Computed values

## (2×2)-O/Ru(0001) (0.25 ML, hcp hollow), I atom (bonded to Ti) of intact adsorbed TiI4, surface coverage 0.99 nm⁻²
r2SCAN ΔSCF on r2SCAN+rVV10 geometries results
remark: its lab check passed, but had no case like this; partly dissociated, with a bond stretched by over 18%; at best metastable, as a reacted form is lower; a bond of the surface opens
I 3d5/2 core-level binding energy (CLBE, Fermi-level reference, aligned to one measured peak): 618.75 eV

## zinc- and tantalum-codoped wurtzite AlN, with 8.33% and 4.17% of cation sites occupied, respectively, unstressed, one Al₄₂Zn₄Ta₂N₄₈ SQS, uniform polarity inversion across the flat-layer hexagonal state
r2SCAN+rVV10 results
remark: this method missed its lab check; real films switch at far lower fields
intrinsic coercive field from the maximum slope of the switching path, forward: 27.3 MV/cm
backward-switching intrinsic E_c, from the steepest gradient of the energy–polarization path: 27.5 MV/cm

## Mo(110), with half a layer of O in threefold hollows (2×1), one impact of a neutral 25 eV Ar atom, incident along the normal, on a line that passes 0.72 Å from O 1.1 Å above the top and 0.97 Å from Mo 0.1 Å below the top, slab at 0 K, at the moment of the greatest force on the projectile
r2SCAN+rVV10 on r2SCAN geometries results
remark: not checked against measurements; one trajectory, not a mean
P.E. w.r.t. the resting slab and a non-interacting projectile: 13.89 eV

## additional copper atom in the amorphous ZnSnO₃ matrix, q = +1 e, averaged over the simulation cells
r2SCAN results
remark: a learned potential made the glass
q_Bader(Cu) at the migration saddle: 0.77 e
transition-state total magnetic moment for migration: 0 Bohr magnetons
nearest-neighbour distance of Cu at the migration saddle point: 1.84 Å
glass strain energy at the top of the migration barrier: 2.24 eV

## surface reaction Al(C₂H₅)Br_ads → Al(C₂H₅)_ads + Br_ads on Al₃Sc(111), Al/Sc termination
harmonic transition-state theory on RPBE//rev-vdW-DF2 results
log₁₀ of the forward rate constant k_f (s⁻¹) at 200 °C: 11.6
log₁₀ of the forward rate constant k_f (s⁻¹) at 300 °C: 11.8
log₁₀ of the forward rate constant k_f (s⁻¹) at 400 °C: 11.9
lg(k_rev/s⁻¹) at 300 °C, site-normalised, unit coverages: 11.6

## an isolated pair of neutral Si atoms, lowest electronic state found, spin-unrestricted
scalar-relativistic CCSD(T) results
remark: unlike r2SCAN's
N_α − N_β at R = 0.125 Å: 2
N_α − N_β at R = 1.8 Å: 0.00

## a-InGaZnO₄, Ga atom (bonded to 4 O; 3.14 Å from the defect) at an O vacancy (charge +2; the missing O was bonded to 3 In and 1 Zn; nearest metals Zn at 1.7 Å, In at 2.2 Å, In at 2.3 Å, Ga at 3.1 Å and Ga at 3.3 Å)
r2SCAN results
remark: such values missed their lab check; a learned potential made the glass; includes a lasting rearrangement of the glass
⁷¹Ga quadrupole coupling C_Q (eQV_zz/h): 10.4 MHz
electric field gradient asymmetry parameter: 0.68

## amorphous Al2O3 with 7.2 OH per nm², reaction Ru(cymene)(chd) → Ru(cymene)* + chd (Ru(cymene)(chd) = (1,3-cyclohexadiene)(p-cymene)ruthenium), 1.11 nm² cell
HSE06-D3(BJ)//r2SCAN+rVV10 results
remark: not checked against measurements; one patch of a glass that a learned potential made; the adsorbed product is no minimum; the slab has a lower form
energy change of reaction from isolated reactants to adsorbed products: 1.28 eV